Calculated properties

[PBEsol ΔSCF on r2SCAN+rVV10 geometries] bare Co(0001), surface Co atom (bonded to H and 9 Co, and to As of the adsorbate; 0.1 Å above the adsorbate-free surface's top heavy atom) beside reacted AsH3 (split into As (on Co) and 3 × H (on Co)), coverage 1.19 per nm² (remark: its lab check passed, but had no case like this; its calibration, in a metal, may not carry over; other products may be lower; about the mean of a spin-split line): EB(Co 2p3/2) (EF = 0, calibrated to one experimental line) = 778.20 eV
[r2SCAN ΔSCF on r2SCAN+rVV10 geometries] pristine CoSi2(111) terminated by a complete Si–Co–Si triple layer, surface Co atom (bonded to 7 Si, and to Cl of the adsorbate; 0.5 Å below the adsorbate-free surface's top heavy atom) beside reacted ZrCl4 (split into Cl3Zr (on Co and Si) and Cl (on Co and Si)), adsorbed at an areal density of 0.91/nm² (remark: its lab check passed, but had no case like this; its calibration, in a metal, may not carry over; other products may be lower): EB(Co 2p3/2) (EF = 0, calibrated to one experimental line) = 778.27 eV
[r2SCAN ΔSCF on r2SCAN+rVV10 geometries] adsorbate-free Rh (111) facet, Co atom (bonded to 7 C, and to Rh of the surface) of intact adsorbed CoCp(CO)2, adsorbed at an areal density of 1.01/nm² (remark: its lab check passed, but had no case like this; its calibration, in a metal, may not carry over; at best metastable, as a reacted form is lower; less sure for a transition metal in a compound): EB(Co 2p3/2) (EF = 0, calibrated to one experimental line) = 778.73 eV